formula, case, functional, remark, "ΔE_seg (reference: solute at its most stable site in bulk Rh, negative = favourable) [eV]"
interstitial O solute at the asymmetric 52.2° Σ75 (3 -4 0)/(2 -11 10) boundary in fcc Rh, "site ranked 3 of 164 by stability with a machine-learned interatomic potential (1 = most stable), 0.92 solute atoms/nm²", DFT (PBEsol), not checked against measurements, -1.74